## HgGeSe (P2_1/m)
r²SCAN+rVV10 results
atomic volume: 25 Å³/atom

## intermetallic Y3Au4Al7 (C2/m)
r²SCAN results
atomic volume: 19 Å³/atom